Computed values

| Formula | Symmetry | Functional | Energy of mixing from CuGaSe2 and AgGaSe2 in the I-42d structure [meV/atom] |
|---|---|---|---|
| Ga2AgCuSe4 | I-4 | MS1 | 9.876 |